Simulation summary

| formula | space group | functional | result |
|---|---|---|---|
| Bi4O7 | P-1 | r2SCAN meta-GGA | depth of the self-trapped hole's level 0.99 eV; hole self-trapping energy 0.41 eV |
| BNGS | #150 | r2SCAN meta-GGA | depth of the self-trapped hole's level 2.33 eV; hole self-trapping energy 1.00 eV; depth of the level of a hole self-trapped on O 2.33 eV |
| wurtzite magnesium selenide | - | r2SCAN+rVV10 | depth of the self-trapped hole's level 0.73 eV; hole self-trapping energy 0.02 eV |
| Al2Se2S | #44 | r2SCAN meta-GGA | depth of the self-trapped hole's level 0.88 eV; hole self-trapping energy 0.18 eV |
| Bi2GeO5 | #36 | r2SCAN meta-GGA | depth of the self-trapped hole's level 1.16 eV; hole self-trapping energy 0.378 eV |
| MgCN2 | R-3m | r2SCAN meta-GGA | depth of the self-trapped hole's level 1.34 eV; hole self-trapping energy 0.18 eV |
| In2TeS2 | I41md | r2SCAN+rVV10 | depth of the self-trapped hole's level 0.40 eV; hole self-trapping energy 0.14 eV |
| LiAlGeSe4 | #82 | r2SCAN+rVV10 | depth of the self-trapped hole's level 0.55 eV; hole self-trapping energy 0.10 eV |
| YAsO3 | #160 | r2SCAN meta-GGA | depth of the self-trapped hole's level 1.89 eV; hole self-trapping energy 0.829 eV |
| C2HN7O6 | #14 | r2SCAN+rVV10 | depth of the self-trapped hole's level 1.82 eV; hole self-trapping energy 0.399 eV |
| NaTa3O8 | #72 | r2SCAN meta-GGA | depth of the self-trapped hole's level 1.79 eV; hole self-trapping energy 0.47 eV; depth of the level of a hole self-trapped on O 1.79 eV |
| cristobalite-type boron arsenate | #82 | r2SCAN meta-GGA | depth of the self-trapped hole's level 2.34 eV; hole self-trapping energy 0.912 eV |
| CaCu2O4 | #88 | r2SCAN meta-GGA | depth of the self-trapped hole's level 0.26 eV; hole self-trapping energy 0.026 eV |
| orthorhombic strontium zirconate | #62 | r2SCAN meta-GGA | depth of the self-trapped hole's level 1.62 eV; hole self-trapping energy 0.578 eV |
| Ba2MgO3 | #15 | r2SCAN meta-GGA | depth of the self-trapped hole's level 1.55 eV; hole self-trapping energy 0.55 eV |
| ZnScGaO4 | #160 | r2SCAN meta-GGA | depth of the self-trapped hole's level 1.12 eV; hole self-trapping energy 0.273 eV |
| B-Ta2O5 | C2/c | r2SCAN+rVV10 | depth of the self-trapped hole's level 1.60 eV; hole self-trapping energy 0.49 eV; depth of the level of a hole self-trapped on O 1.60 eV |
| Sr3CdS4 | P-43m | r2SCAN meta-GGA | depth of the self-trapped hole's level 0.99 eV; hole self-trapping energy 0.37 eV |
| calcium tetraborate | #31 | r2SCAN meta-GGA | depth of the self-trapped hole's level 2.63 eV; hole self-trapping energy 1.11 eV |
| C4H6O3 | #14 | r2SCAN+rVV10 | depth of the self-trapped hole's level 4.62 eV; hole self-trapping energy 1.181 eV |
| β-strontium imide | - | r2SCAN meta-GGA | depth of the self-trapped hole's level 0.90 eV; hole self-trapping energy 0.079 eV |
| SrGeO3 | P21/c | r2SCAN meta-GGA | depth of the self-trapped hole's level 2.69 eV; hole self-trapping energy 1.034 eV |
| Ba3SbBO3 | #194 | r2SCAN meta-GGA | depth of the self-trapped hole's level 0.58 eV; hole self-trapping energy 0.13 eV; depth of the level of a hole self-trapped on O 0.00 eV |
| LiInF4 | #60 | r2SCAN meta-GGA | depth of the self-trapped hole's level 4.36 eV; hole self-trapping energy 1.76 eV |
| Na3TlBr6 | #14 | r2SCAN+rVV10 | depth of the self-trapped hole's level 1.91 eV; hole self-trapping energy 0.802 eV |
| indium gallium zinc oxide | #160 | r2SCAN meta-GGA | depth of the self-trapped hole's level 0.98 eV; hole self-trapping energy 0.25 eV; depth of the level of a hole self-trapped on O 0.00 eV |
| Ge4Se9 | Pca21 | r2SCAN+rVV10 | depth of the self-trapped hole's level 0.69 eV; hole self-trapping energy 0.16 eV |
| m-lithium zirconate | - | r2SCAN meta-GGA | depth of the self-trapped hole's level 2.20 eV; hole self-trapping energy 0.72 eV; depth of the level of a hole self-trapped on O 2.20 eV |
| cubic pyrochlore scandium pyrogermanate | - | r2SCAN meta-GGA | depth of the self-trapped hole's level 1.57 eV; hole self-trapping energy 0.55 eV |
| BiMg2VO6 | Cmcm | r2SCAN meta-GGA | depth of the self-trapped hole's level 1.94 eV; hole self-trapping energy 0.392 eV |
| LaTa7O19 | P-6c2 | r2SCAN meta-GGA | depth of the self-trapped hole's level 1.88 eV; hole self-trapping energy 0.693 eV |
| NaLi2AsO4 | #31 | r2SCAN meta-GGA | depth of the self-trapped hole's level 2.40 eV; hole self-trapping energy 0.956 eV |